Calculated properties

hexagonal AsPtY (P-6m2) by rSCAN -> ΔH_f -1.36 eV/atom
VAl (Cmmm) by LAK -> ΔH_f -0.32 eV/atom
cubic PRhSe (P2_13) by DFT-HSE06 -> ΔH_f -0.87 eV/atom
monoclinic Ge2Pb5Si4Sn (Cm) by vdW-DF2 (remark: doubtful: it includes the strain energy of another functional's geometry) -> ΔH_f 0.35 eV/atom